DFT results

According to HSE06, Hg incorporated on the Ag sublattice (Hg_{Ag}) in a sheet of silver tetrachloroaurate (1 in every 6 substituted) has a calculated widest gap near the Fermi level of 1.895 eV and a calculated gap between filled and empty levels of 0.000 eV.
According to HSE06, Y2C3N6 (space group P-1) has a calculated widest gap near the Fermi level of 3.594 eV and a calculated gap between filled and empty levels of 3.594 eV.
At the LDA level, CuIn4AlSe8 (space group P-42m) shows a calculated widest gap near the Fermi level of 0.216 eV and a calculated gap between filled and empty levels of 0.216 eV.
According to sX-LDA, a neutral Hf antisite on the Pb site (Hf_{Pb}) in Tl2PbHfS4 (space group C2/c) (supercell of 32 atoms) (remark: doubtful: the moment doesn't fit the electron count, so bands are partly filled on this k-mesh) has a calculated widest gap near the Fermi level of 0.796 eV, a calculated gap between filled and empty levels of 0.000 eV, a net spin moment of the cell of 1.036 μB and a largest spin moment on one atom of 0.407 μB.
At the HSE06 level, HfGe2SiO8 (space group C2/m) shows a calculated widest gap near the Fermi level of 4.402 eV and a calculated gap between filled and empty levels of 4.402 eV.
At the rMS-RPBEl level, Ag incorporated on the Mg sublattice (Ag_{Mg}) in MgY2Te4 (space group I41/amd) (1 in every 4 substituted) shows a calculated widest gap near the Fermi level of 0.696 eV and a calculated gap between filled and empty levels of 0.000 eV.
At the DD-RSH-CAM level, FrAu3Se2 (space group P-3m1) shows a calculated widest gap near the Fermi level of 3.622 eV and a calculated gap between filled and empty levels of 3.622 eV.
At the LDA level, Ga substituting for Si (next to 1 Ge and 3 Si) in Ge2Si3 (space group I41) (1 in 24) shows a calculated widest gap near the Fermi level of 0.379 eV and a calculated gap between filled and empty levels of 0.000 eV.